Relaxed structures from a DFT study of cleavage through a sheet of Fe on Co sites in the (111) plane of CoSi2 (Fm-3m); fluorite-type structure, 2.05 Fe per nm² or 1 per 4 primitive cells of the plane, neutral cell, cut between atomic planes 1.53 Å apart, with Si outermost on both sides

They can include metastable forms, forms that only their symmetry keeps from distorting, and reference structures, such as a clean host or a free molecule. Many lattices were held, and may come from another functional. Learned potentials proposed many of the starting structures, and made any amorphous part.

A slab (15 Co, 1 Fe and 32 Si atoms, net moment 1.5 μB), relaxed in r2SCAN with the first 16 atoms held:
48
Lattice="7.5133 0 0 3.7567 6.5068 0 0 0 23.2" pbc="T T F"
Co 3.757 2.168 10.084
Co 7.514 2.168 10.084
Co 5.635 5.422 10.084
Co 9.392 5.422 10.084
Si 0 -0.001 10.851
Si 3.757 -0.001 10.851
Si 1.879 3.253 10.851
Si 5.635 3.253 10.851
Si 3.757 2.168 12.385
Si 7.514 2.168 12.385
Si 5.635 5.422 12.385
Si 9.392 5.422 12.385
Co 0 -0.001 13.151
Co 3.757 -0.001 13.151
Co 1.879 3.253 13.151
Co 5.635 3.253 13.151
Si 0 -0.001 6.381
Si 3.757 0 6.383
Si 1.879 3.253 6.383
Si 5.635 3.253 6.383
Co 1.879 1.084 7.03
Co 5.636 1.084 7.03
Co 3.757 4.337 7.03
Co 7.514 4.337 7.032
Si 3.757 2.168 7.787
Si 7.514 2.168 7.786
Si 5.635 5.422 7.786
Si 9.392 5.422 7.786
Si 1.88 1.084 9.326
Si 5.634 1.084 9.326
Si 3.757 4.336 9.326
Si 7.514 4.337 9.327
Si 1.881 1.085 13.896
Si 5.634 1.085 13.896
Si 3.757 4.335 13.896
Si 7.514 4.337 13.916
Si 0 -0.001 15.446
Si 3.757 0.008 15.442
Si 1.886 3.249 15.442
Si 5.628 3.249 15.442
Co 1.88 1.085 16.19
Co 5.634 1.085 16.19
Co 3.757 4.336 16.19
Fe 7.514 4.337 16.274
Si 3.757 2.168 16.839
Si 7.514 2.121 16.869
Si 5.595 5.445 16.869
Si 9.433 5.445 16.869

A periodic cell of the crystal with a sheet of the guest (Co15FeSi32, net moment 0.5 μB), relaxed in r2SCAN with its height free:
{"group": "R-3m", "cell": {"a": 7.513, "c": 36.741}, "sites": [["Co", "3b", 0, 0, 0.5], ["Co", "6c", 0, 0, 0.2498], ["Co", "9d", 0, 0.5, 0.5], ["Co", "9e", 0, 0.5, 0], ["Co", "18h", 0.0006, 0.5003, 0.2499], ["Fe", "3a", 0, 0, 0], ["Si", "6c", 0, 0, 0.0627], ["Si", "6c", 0, 0, 0.1873], ["Si", "6c", 0, 0, 0.3126], ["Si", "6c", 0, 0, 0.4373], ["Si", "18h", 0.0001, 0.5, 0.4373], ["Si", "18h", 0.0001, 0.5001, 0.8128], ["Si", "18h", 0.0001, 0.5001, 0.6874], ["Si", "18h", 0.0005, 0.5002, 0.9373]]}
